Ca3Pd8Ga (space group R3m) was studied in r2SCAN meta-GGA, where its CIELAB lightness equals 80, its a* coordinate in CIELAB color space equals 1, its CIE 1976 b* coordinate equals 2 and its CIELAB chroma equals 2.
TbPdAs (space group Pnma) was studied in r2SCAN meta-GGA, where its heat of formation equals -1.33 eV per atom.
Ba2TaAs3 (space group Cmce) was studied in r2SCAN+rVV10, where its energy separation ΔE to the next valence band equals 0.27 eV.
Within r2SCAN+SOC, MnFe6Ge6 (space group P6/mmm) is found to have a magnetic anisotropy constant K of 0.68 MJ/m³, a MAE of 0.11 meV per magnetic atom, an anisotropy field Ba of 1.5 T, a κ (magnetic hardness) of 0.82, an upper limit of the energy product of 254 kJ/m³ and a spin-only saturation magnetization μ₀M_s of 1.13 T.